Simulation summary

At the rVV10 level, I_Te in PbSe2SnTe [R3m, #160] (1 in 7) shows a density of states N(E) averaged over approximately E_F ± 0.4 eV of 0.503 states/eV per atom. At the r2SCAN level, O substituting for N (next to 2 Hf and 4 Ti) in HfTi3N4 [C2/m] (12.5% O) shows a density of states N(E) averaged over approximately E_F ± 0.4 eV of 0.369 states/eV per atom. At the PBEsol level, platinum bismuth antimonide (Pt2Bi3Sb) [R-3, #148] shows a density of states N(E) averaged over approximately E_F ± 0.4 eV of 0.326 states/eV per atom. At the r2SCAN level, CoNiSi4 [P4/nmm] shows a density of states N(E) averaged over approximately E_F ± 0.4 eV of 0.180 states/eV per atom. According to GFN1-xTB (tight binding), Nb2SSe3 [P-6m2, #187] has a density of states N(E) averaged over approximately E_F ± 0.4 eV of 1.061 states/eV per atom. According to BLYP, Lu_La in BCLa [I4mm, #107] (1 in 8) has a density of states N(E) averaged over approximately E_F ± 0.4 eV of 0.226 states/eV per atom. According to optB88-vdW, Se [Pm-3m, #221] has a density of states N(E) averaged over approximately E_F ± 0.4 eV of 0.515 states/eV per atom. According to PBE, C_Ge (site 1 of 2) in R8 Ge [R-3, #148] (1 in 32) has a density of states N(E) averaged over approximately E_F ± 0.4 eV of 0.158 states/eV per atom. According to PBEsol, C3GeSi4 [Amm2, #38] has a density of states N(E) averaged over approximately E_F ± 0.4 eV of 0.111 states/eV per atom. At the PBE level, V_Si⁰ (next to 5 Ge, 3 Mo and 2 W) in Ge2MoSi2W [Cm, #8] (36-atom cell) shows a density of states N(E) averaged over approximately E_F ± 0.4 eV of 0.332 states/eV per atom. According to PBEsol, Sb substituting for Si in CrB-type CaSi [Cmcm] (12.5% Sb) (remark: doubtful: the average over energy may be far from the value at the Fermi level itself, and can even change the other way) has a density of states N(E) averaged over approximately E_F ± 0.4 eV of 0.459 states/eV per atom. According to RPBE, V_Ge⁰ (next to 3 Si and 1 Sn) in GeSiSn2 [P3m1, #156] (32-atom cell) has a density of states N(E) averaged over approximately E_F ± 0.4 eV of 0.215 states/eV per atom. According to r2SCAN, Na substituting for Ti in TiAl3 [C2/m] (1 in 8) has a density of states N(E) averaged over approximately E_F ± 0.4 eV of 0.328 states/eV per atom. According to PBE, Pd_i⁰ in Pd (27-atom cell) (remark: doubtful) has a density of states N(E) averaged over approximately E_F ± 0.4 eV of 1.548 states/eV per atom. At the r2SCAN level, AsBiNi2P2 [P21, #4] shows a density of states N(E) averaged over approximately E_F ± 0.4 eV of 0.311 states/eV per atom. According to r2SCAN, MgCuAl2 [Cmcm] has a density of states N(E) averaged over approximately E_F ± 0.4 eV of 0.247 states/eV per atom. At the PBE level, Mn3IrN [Pm-3m] (remark: doubtful) shows a density of states N(E) averaged over approximately E_F ± 0.4 eV of 1.348 states/eV per atom. According to vdW-DF-cx, Y_Li⁰ in lithium yttrium silver phosphide (LiYAgP2) [P2/m, #10] (30-atom cell) has a density of states N(E) averaged over approximately E_F ± 0.4 eV of 0.344 states/eV per atom. According to PBE, AlIn3N2P2 [Cmm2, #35] (remark: doubtful) has a density of states N(E) averaged over approximately E_F ± 0.4 eV of 0.075 states/eV per atom. At the PBEsol level, a neutral Re vacancy in Re3As2S3 [P-62m] (24-atom cell) shows a density of states N(E) averaged over approximately E_F ± 0.4 eV of 0.564 states/eV per atom. According to PBE, K_i⁰ in KAu4Sn2 intermetallic [I4/mcm, #140] (28-atom cell) has a density of states N(E) averaged over approximately E_F ± 0.4 eV of 0.326 states/eV per atom. According to LDA, V_Ir⁰ in RuIrCo intermetallic [P3m1, #156] (27-atom cell) has a density of states N(E) averaged over approximately E_F ± 0.4 eV of 1.365 states/eV per atom, a spin polarization near E_F of -3.68 % and a maximum local spin moment of 0.937 μ_B. At the r2SCAN level, In substituting for W (site 1 of 2) in MoWN2 [P3m1] (1 in 8) shows a density of states N(E) averaged over approximately E_F ± 0.4 eV of 0.337 states/eV per atom. At the PBE level, zirconium titanium silicide (ZrTiSi4) [C2/m, #12] shows a density of states N(E) averaged over approximately E_F ± 0.4 eV of 0.271 states/eV per atom.